SevenNet-l3i5 (machine-learned potential) run on Hf2Ti2CN3 (space group P3m1) finished: lowest optical phonon at the zone centre (negative if imaginary) = 82.78 cm⁻¹
r²SCAN run on InGa2PBi2 (space group I-4m2) (remark: metallic, and in good metals electrons carry most of the heat; the lattice part leaves out scattering by electrons, so may be too high) finished: lowest optical phonon at the zone centre (negative if imaginary) = 24.34 cm⁻¹, lattice thermal conductivity across the c axis at 300 K = 3.563 W/(m K)
r²SCAN run on LiIrTe2 (lithium iridium telluride) (space group P-3m1), +6.75% shear strain between [11-20] and [1-100] finished: lowest optical phonon at the zone centre (negative if imaginary) = 140.1 cm⁻¹
GGA-PBEsol run on CdZn3Se4 (space group R3m), at 3 GPa finished: lowest optical phonon at the zone centre (negative if imaginary) = 28.75 cm⁻¹